V₂P (divanadium phosphide) (space group Pnma)
functional: r2SCAN meta-GGA
volumetric mass density: 5.86 g/cm^3
energy relative to the most stable decomposition products: -9 meV/atom
atomisation energy per atom: 5.11 eV per atom
DOS(EF): 0.64 per eV per atom

Na₄CdO₃ (space group P1̄)
functional: r²SCAN+rVV10
volume: 14.7 A^3/atom

GaSi₅ (space group P3̄m1)
functional: r2SCAN meta-GGA
formation energy per atom: 0.03 eV per atom

Na₃Mg₂Hf₂O₆N (space group C2/m)
functional: r2SCAN meta-GGA
K0: 123 GPa

In₆B (space group Imm2)
functional: r2SCAN meta-GGA
net magnetization: 0.00 μB/atom

Mg2RhH5 (space group P4/nmm)
functional: r2SCAN meta-GGA
volumetric mass density: 3.65 g/cm^3
energy relative to the most stable decomposition products: -24 meV/atom
atomisation energy per atom: 2.95 eV per atom

τ-manganese aluminum (space group P4/mmm)
functional: r²SCAN with spin-orbit coupling in second variation
orbital contribution μL to the moment of the most magnetic atom in r²SCAN: 0.006 μB

CaHg₂O₃ (space group C2)
functional: r2SCAN meta-GGA
calculated Eg (direct): 1.79 eV

Pb₂ZrTiO₆ (PZT 50/50) (space group P4mm), (110) surface
functional: r2SCAN meta-GGA
γ_surf: 0.94 J/m²

Ca₃WInAs₅ (space group Cm), spin-unpolarized
functional: r2SCAN meta-GGA
volume: 25.1 A^3/atom

Be₁₅Al₄O₂₁ (010) surface (space group Cm)
functional: r2SCAN meta-GGA
IP: 7.04 eV

Ta₄N (space group I4₁md)
functional: r2SCAN meta-GGA
formation energy per atom: -0.60 eV per atom